First-principles data

Pd₃ZnO₆ in #65 / HISS / computed smallest direct gap: 1.642 eV